crystal	space group	case	functional	lattice constant a [Å]	lattice constant b [Å]	lattice constant c [Å]	density [g/cm³]	mean distance to the nearest neighbour [Å]	shortest distance from Pt to its first shell of neighbours [Å]
titanium molybdenum platinum silicide (TiMoPtSi₃)	Amm2, orthorhombic	ε_[001] = -1.2%, uniaxial	GGA-PBEsol	3.277	4.052	12.84	8.240	2.523	2.368